First-principles data

Formula & Symmetry & Method & K0 [GPa] \\
\hline
Tl2PtS2 & Pbam & r2SCAN & 45 \\